compound, space group, system, method, remark, spin polarisation near the Fermi level [%]
VO2, Cmcm, +2.25% biaxial strain in the (001) plane, mBEEF, doubtful: the result may owe much to the strain of another method's geometry, 99.97